frolovite (Ca[B(OH)4]2): theory against experiment

Density
- calculated, r²SCAN+rVV10: 2.31 g/cm³
- experiment: 2.14 g/cm³ (frolovite)